First-principles data

Ni/Si-terminated NiSi(010) with N in a subsurface interstitial position (with b < a < c, N loading of 1.7 atoms/nm², energetically preferred site down to 2.15 Å beneath the surface) was studied in r²SCAN+rVV10 on rescaled rev-vdW-DF2 geometries (remark: the same calculation in rev-vdW-DF2 missed its lab check on pure metals; a host atom moved far off its site; metastable, as a structure with a displaced host atom lies lower), where its absorption energy (N taken from gaseous NH3 minus 3/2 H2, negative if exothermic) equals 2.05 eV and its energy relative to N on the surface equals 2.29 eV.
Within BEEF-vdW on rescaled rev-vdW-DF2 geometries, subsurface interstitial Cl under the Sc-terminated ScSi(010) surface (axes c < a < b, 1.7 Cl atoms/nm², most stable site 2.15 to 4.3 Å deep) (remark: the same calculation in rev-vdW-DF2 missed its lab check on pure metals; metastable, as a structure with a displaced host atom lies over 1 eV lower) is found to have an absorption energy (Cl taken from gaseous HCl minus ½ H2, negative if exothermic) of 2.15 eV and an energy relative to Cl on the surface of 4.56 eV.
subsurface interstitial S under the Al-terminated γ-TiAl(110) surface (indices of the four-atom cell, 1.5 S atoms/nm², most stable site 2.15 to 5 Å deep) was studied in r²SCAN+rVV10 on rescaled rev-vdW-DF2 geometries (remark: the same calculation in rev-vdW-DF2 missed its lab check on pure metals; the slab may have a lower magnetic state; metastable, as a structure with a displaced host atom lies lower), where its absorption energy (S taken from gaseous H2S minus H2, negative if exothermic) equals 0.76 eV and its energy relative to S on the surface equals 3.04 eV.
Within RPBE on rescaled rev-vdW-DF2 geometries, an interstitial F atom just below the stepped (211) surface of rhodium (1.4 F atoms/nm², lowest-energy site within 2.15 Å below the surface) (remark: the same calculation in rev-vdW-DF2 missed its lab check on pure metals; a host atom moved far off its site) is found to have an absorption energy (F taken from gaseous HF minus ½ H2, negative if exothermic) of 3.97 eV and an energy relative to F on the surface of 4.26 eV.